Q: What does MACE-MPA-0 (machine-learned potential) give for tetragonal AuNiZn₄ (#123)?
A: The formation energy is -0.17 eV/atom.

Task: estimate the PET-OMat-S (machine-learned potential) result for monoclinic LiSeSbS (#6).
Answer: volume 23.9 Å³/atom

Q: What does HISS+SOC give for cubic CuAgSi (#216)?
A: The calculated band gap is 0.00 eV.

Q: What does LDA give for trigonal SiGe (#156)?
A: The lowest optical phonon at the zone centre (negative if imaginary) is 57.17 cm⁻¹.

Task: estimate the GAM result for tetragonal Co₂MoB₂ (#139).
Answer: formation energy -0.34 eV/atom

Q: What does SevenNet-0 (machine-learned potential) give for YCa2SbO6 (R3)?
A: The shear modulus (Hill average) is 63.62 GPa, the Young's modulus (Hill average) is 163.7 GPa, the elastic constant C11 is 235.8 GPa, the elastic constant C12 is 104.6 GPa, the elastic constant C13 is 86.62 GPa and the elastic constant C33 is 155.8 GPa.

Q: What does GGA-PBEsol give for BaTaNO2 (P4mm)?
A: The hole mass (harmonic mean over directions) is 0.498 m_e, the shear modulus (Hill average) is 96.21 GPa, the Young's modulus (Hill average) is 236.6 GPa, the elastic constant C11 is 359.2 GPa, the elastic constant C12 is 113.1 GPa and the elastic constant C13 is 94.68 GPa.

Q: What does RPA@r²SCAN give for tetragonal GaAgPd₂ (#139)?
A: The formation energy is -0.43 eV/atom.

Q: What does r²SCAN give for hexagonal TiHf₅S₆ (#189) (-1% biaxial strain in the (0001) plane)?
A: The volume is 16.6 Å³/atom.

Q: What does HSE give for tetragonal Zr₂Si₃C₄Ge (#119)?
A: The density of states within about 0.2 eV of the Fermi level is 0.121 states/eV per atom.

Q: What does HSE give for orthorhombic Ir₂Zr₂Ca (#69)?
A: The calculated band gap is 0.00 eV.

Q: What does r²SCAN give for LuAl (Pm-3m)?
A: The formation energy is -0.43 eV/atom.